| Formula | System | Method | Remark | Result |
|---|---|---|---|---|
| free pair of neutral silver and iridium atoms | lowest electronic state found, relative to the separate atoms | scalar-relativistic Hartree-Fock | not checked against measurements; lacks spin-orbit coupling, which matters here | interaction energy (1.8 Å apart) 9.907 eV; interaction energy (2 Å apart) 3.882 eV; interaction energy (2.2 Å apart) 1.218 eV; interaction energy (2.4 Å apart) 0.116 eV |
| free pair of neutral selenium and lanthanum atoms | lowest electronic state found, relative to the separate atoms | scalar-relativistic Hartree-Fock | not checked against measurements | interaction energy (1.3 Å apart) 75.67 eV; interaction energy (1.4 Å apart) 51.90 eV; interaction energy (1.5 Å apart) 35.23 eV; interaction energy (1.6 Å apart) 23.30 eV; interaction energy (1.8 Å apart) 8.755 eV; interaction energy (2 Å apart) 1.618 eV |
| free pair of neutral neon and selenium atoms | lowest electronic state found, relative to the separate atoms | scalar-relativistic LDA | not checked against measurements | interaction energy (1.6 Å apart) 3.519 eV; interaction energy (1.8 Å apart) 1.857 eV; interaction energy (2 Å apart) 1.157 eV; interaction energy (2.2 Å apart) 0.481 eV; interaction energy (2.4 Å apart) 0.169 eV; interaction energy (2.6 Å apart) 0.033 eV |
| free pair of neutral manganese and iodine atoms | lowest electronic state found, relative to the separate atoms | scalar-relativistic LDA | not checked against measurements | interaction energy (1.3 Å apart) 44.63 eV; interaction energy (1.4 Å apart) 28.33 eV; interaction energy (1.5 Å apart) 17.34 eV; interaction energy (1.6 Å apart) 10.04 eV; interaction energy (1.8 Å apart) 1.962 eV; interaction energy (2 Å apart) -1.471 eV |
| an isolated pair of neutral Y and Hg atoms | lowest electronic state found, relative to the separate atoms | scalar-relativistic CCSD(T) | not checked against measurements | interaction energy (0.35 Å apart) 10552.3 eV; interaction energy (0.4 Å apart) 7275.8 eV; interaction energy (1.1 Å apart) 172.2 eV; interaction energy (1.2 Å apart) 113.3 eV; interaction energy (1.3 Å apart) 75.81 eV; interaction energy (1.4 Å apart) 51.50 eV |
| free pair of neutral vanadium and lutetium atoms | lowest electronic state found, relative to the separate atoms | scalar-relativistic LDA | not checked against measurements | interaction energy (2.2 Å apart) -2.458 eV |
| free pair of neutral arsenic and strontium atoms | lowest electronic state found, relative to the separate atoms | scalar-relativistic LDA | not checked against measurements | interaction energy (2.2 Å apart) -0.685 eV; interaction energy (2.4 Å apart) -1.461 eV |
| free pair of neutral potassium and iron atoms | lowest electronic state found, relative to the separate atoms | scalar-relativistic LDA | not checked against measurements | interaction energy (1.1 Å apart) 39.38 eV; interaction energy (1.2 Å apart) 24.42 eV; interaction energy (1.3 Å apart) 14.79 eV; interaction energy (1.4 Å apart) 8.707 eV; interaction energy (1.5 Å apart) 5.001 eV; interaction energy (1.6 Å apart) 2.847 eV |
| an isolated pair of neutral Zn and Re atoms | lowest electronic state found, relative to the separate atoms | scalar-relativistic Hartree-Fock | not checked against measurements; lacks spin-orbit coupling, which matters here | interaction energy (1 Å apart) 167.0 eV; interaction energy (1.1 Å apart) 107.5 eV; interaction energy (1.2 Å apart) 70.59 eV; interaction energy (1.3 Å apart) 47.48 eV; interaction energy (1.4 Å apart) 32.50 eV; interaction energy (1.5 Å apart) 22.39 eV |
| free pair of neutral hydrogen and vanadium atoms | lowest electronic state found, relative to the separate atoms | scalar-relativistic MP2 | not checked against measurements | interaction energy (1.2 Å apart) -0.012 eV; interaction energy (1.3 Å apart) -0.972 eV |
| free pair of neutral magnesium and tellurium atoms | lowest electronic state found, relative to the separate atoms | scalar-relativistic Hartree-Fock | not checked against measurements | interaction energy (1.2 Å apart) 48.79 eV; interaction energy (1.3 Å apart) 33.99 eV; interaction energy (1.4 Å apart) 24.00 eV; interaction energy (1.5 Å apart) 16.94 eV; interaction energy (1.6 Å apart) 11.81 eV; interaction energy (1.8 Å apart) 5.263 eV |
| free pair of neutral argon and titanium atoms | lowest electronic state found, relative to the separate atoms | scalar-relativistic ωB97M-V | not checked against measurements | interaction energy (1.1 Å apart) 58.41 eV; interaction energy (1.2 Å apart) 40.26 eV; interaction energy (1.3 Å apart) 28.03 eV; interaction energy (1.4 Å apart) 19.53 eV; interaction energy (1.5 Å apart) 13.55 eV; interaction energy (1.6 Å apart) 9.338 eV |
| free pair of neutral potassium and zirconium atoms | lowest electronic state found, relative to the separate atoms | scalar-relativistic CCSD(T) | not checked against measurements | interaction energy (0.9 Å apart) 206.2 eV; interaction energy (1 Å apart) 135.4 eV; interaction energy (1.1 Å apart) 91.47 eV; interaction energy (1.2 Å apart) 62.67 eV; interaction energy (1.3 Å apart) 43.45 eV; interaction energy (1.4 Å apart) 30.45 eV |
| free pair of neutral cobalt and lanthanum atoms | lowest electronic state found, relative to the separate atoms | scalar-relativistic LDA | not checked against measurements | interaction energy (0.7 Å apart) 669.9 eV; interaction energy (0.8 Å apart) 389.6 eV; interaction energy (0.9 Å apart) 223.7 eV; interaction energy (1 Å apart) 127.9 eV; interaction energy (1.1 Å apart) 72.84 eV; interaction energy (1.2 Å apart) 40.53 eV |
| free pair of neutral fluorine and gold atoms | lowest electronic state found, relative to the separate atoms | scalar-relativistic Hartree-Fock | not checked against measurements | interaction energy (0.6 Å apart) 586.5 eV; interaction energy (0.7 Å apart) 335.7 eV; interaction energy (0.8 Å apart) 200.7 eV; interaction energy (0.9 Å apart) 122.8 eV; interaction energy (1 Å apart) 75.23 eV; interaction energy (1.1 Å apart) 45.36 eV |
| free pair of neutral lithium and cesium atoms | lowest electronic state found, relative to the separate atoms | scalar-relativistic ωB97M-V | not checked against measurements | interaction energy (1.4 Å apart) 13.21 eV; interaction energy (1.5 Å apart) 9.565 eV; interaction energy (1.6 Å apart) 6.962 eV; interaction energy (1.8 Å apart) 3.798 eV; interaction energy (2 Å apart) 2.161 eV; interaction energy (2.2 Å apart) 1.218 eV |